{"compound": "NaTmS2", "space_group": "#166", "method": "r2SCAN", "formation energy from the elements [eV per atom]": -2.2}
{"compound": "TiNb4SiB2", "space_group": "#140", "method": "r2SCAN", "formation energy from the elements [eV per atom]": -0.7}
{"compound": "(CHNCl2)(Cl2)", "space_group": "P-1", "method": "r2SCAN+D4", "formation energy from the elements [eV per atom]": -0.2}
{"compound": "LuScFe4", "space_group": "F-43m", "method": "r2SCAN", "formation energy from the elements [eV per atom]": -0.1}